Simulation summary

Compound; Space group; System; Functional; Remark; Result
Al1 Mg2 Na1 S4; I-42m, #121; -; WC; -; theoretical VBM–CBM gap 3.17 eV
Ta5Pt; C2/m; (110) surface, 9.5 Å film; r²SCAN; -; "mean nearest-neighbour distance 2.683 Å; z_max − z_min of the slab's atomic positions 8.058 Å; shortest interatomic distance 2.600 Å"
bismuth(III) telluride (Bi2Te3); -; substitutional Br impurity at the Te site (site 2 of 3) in a sheet, 1 of 18 replaced; r²SCAN; -; "unit-cell parameter a 4.443 Å; b 11.05 Å; vertical distance between the top and bottom atoms 6.473 Å; average distance from the dopant site to its 3 nearest neighbors 3.129 Å; per-atom area change ΔA/A0 1.331 %"
Ag1 Au5 Pd2; Pbam, #55; neutral missing Au atom (site 2 of 3), supercell of 32 atoms; r²SCAN; -; "average outward movement of the atoms coordinating the defect site -0.041 Å; largest host-atom relaxation distance 0.090 Å"
(10-10)-oriented Al1 Ca1 Ga2 Pd4 surface; R-3m, #166; 5.0 Å thick; AM05; doubtful: it includes the strain energy of another functional's geometry; surface energy 1.22 J/m2
CsRbBi2S4; C2; (100) surface, 7.8 Å film; PBEsol; -; theoretical smallest valence-to-conduction band gap at the same k-point 1.585 eV
As2 Ga1 In5 P4; Cm, #8; -; HSE06; -; "unit-cell parameter a 21.64 Å; b 4.170 Å; unit-cell edge length c 7.224 Å; crystallographic density Dx 4.955 g/cm³; mean nearest-neighbour distance 2.506 Å; conventional unit cell angle β 109.4 degrees"
Co2 Cu1 F8 Sr1; Cmmm, #65; -; r²SCAN; -; volume per atom 13.4 Å^3/atom
Al2 In1 N4 Sc1; P3m1, #156; -; PBEsol; -; theoretical smallest valence-to-conduction band gap at the same k-point 1.670 eV
I2 Rb1; I4/mmm, #139; -; LDA; -; volume per atom 43.7 Å^3/atom
scheelite lanthanum niobate; -; substitutional Re impurity at the Nb site, 1 of 8 replaced; r²SCAN; -; total spin magnetic moment of the cell 2 μ_B
ordered ZnS0.25Te0.75; Cm, #8; -; LC-ωPBE; -; "power reflection coefficient at 589 nm 13.59 %; refractive index n (λ = 589 nm) 2.168; extinction coefficient at 589 nm 0.000; refractive index n (λ = 193 nm) 2.729; extinction coefficient at 193 nm 0.083"
L12-ordered Au3Cu; -; substitutional Sn impurity at the Au site, 1 of 24 replaced; HISS; -; near-Fermi-level density of states (DOS, window half-width ≈ 0.4 eV) 0.234 states/eV per atom
(100)-oriented Ag3 Ca1 In1 surface; I4mm, #107; 8.2 Å thick; r²SCAN+SOC; doubtful: it includes the strain energy of another functional's geometry; surface energy 0.77 J/m2
As3 Au1 La2 Rh4; P-4m2, #115; -; MS0; -; near-Fermi-level density of states (DOS, window half-width ≈ 0.4 eV) 0.547 states/eV per atom
(11-20)-oriented O2 Sn1 V1 surface; R-3m, #166; 7.6 Å thick; r²SCAN; -; "mean nearest-neighbour distance 1.988 Å; z_max − z_min of the slab's atomic positions 6.439 Å; shortest interatomic distance 1.800 Å"
Ca4 Ge1 S2 Te3; P1, #1; -; HSE06; -; "onset of the high-absorption region (α ≥ 10/μm) 3.258 eV; power reflection coefficient at 589 nm 21.87 %; extinction coefficient at 589 nm 0.000; refractive index n (λ = 193 nm) 1.980; extinction coefficient at 193 nm 1.861"
PtAgCu2; P4/mmm; Pd substituting for Ag, 1 in 8; r²SCAN; -; substitution energy E_sub -0.43 eV
(101)-oriented Cr1 Ir1 surface; P4/mmm, #123; 6.4 Å thick; WC; doubtful: it includes the strain energy of another functional's geometry; surface energy 2.77 J/m2
B1 Te4 Zr4; C2/m, #12; -; PBEsol; -; Debye temperature ΘD from the average sound velocity 304.5 K
Ag2 Cu3 Pt1; Pmmm, #47; -; PBEsol; -; wavenumber of the lowest-lying optical phonon at the Brillouin zone centre (negative if imaginary) 63.86 cm-1
ordered AlP0.5As0.5; Pca21, #29; -; PBEsol; -; bulk modulus K 78 GPa
HfNi2Cu; I4/mmm; -; PBEsol; -; near-Fermi-level density of states (DOS, window half-width ≈ 0.4 eV) 0.401 states/eV per atom
Ag4 Cu1 In1; P4/mmm, #123; substitutional Mg impurity at the Ag site (13-fold site), 1 of 16 replaced; PBEsol; doubtful; substitution energy E_sub -0.54 eV
(100)-oriented B1 In2 Sb3 surface; I-4m2, #119; 4.2 Å thick; HSE06; -; theoretical VBM–CBM gap 0.61 eV
Al5 La1 Rh1; P4/mmm, #123; substitutional Ga impurity at the Al site (3-fold site), 1 of 20 replaced; PBEsol+DMFT; -; "maximum long-time d-shell magnetic moment in the paramagnetic phase 0.039 μ_B; largest instantaneous d-shell moment m_inst 1.119 μ_B"
Cr1 Ga1 In1 O6 Sc1; R3, #146; -; r²SCAN; -; "hole eff. mass (directional harmonic avg.) 4.249 m_e; Voigt–Reuss–Hill shear modulus 89.27 GPa; E_Hill 233.9 GPa; single-crystal elastic constant C11 342.5 GPa; single-crystal elastic constant C12 169.2 GPa; single-crystal elastic constant C13 134.3 GPa"
ordered Bi2Te0.5Se2.5; Cm, #8; -; r²SCAN+D3(BJ); -; "crystallographic density Dx 7.428 g/cm³; mean nearest-neighbour distance 2.910 Å; unit-cell parameter a 20.40 Å; b 4.166 Å; unit-cell edge length c 7.196 Å; conventional unit cell angle β 96.70 degrees"
Br5 Li2 Mn1; Cm, #8; substitutional Ge impurity at the Mn site, 1 of 4 replaced; HSE06; doubtful: it includes the strain energy of another functional's geometry; substitution energy E_sub 1.56 eV
KHO; P21/c; -; DD-RSH-CAM; doubtful: the cells may differ in a second way, such as a distortion that only some of them made, so their differences needn't come from the stated change; "theoretical largest Eg near the Fermi energy 8.507 eV; theoretical energy gap between occupied and unoccupied states 8.507 eV"
(110)-oriented Al1 Ta2 W1 surface; P4/mmm, #123; 7.0 Å thick; r²SCAN; -; "mean nearest-neighbour distance 2.730 Å; z_max − z_min of the slab's atomic positions 5.279 Å; shortest interatomic distance 2.682 Å"
barium monoxide (BaO); P63/mmc, #194; (10-10) face, 3.9 Å thick; vdW-DF2; doubtful: it includes the strain energy of another functional's geometry; surface energy 0.43 J/m2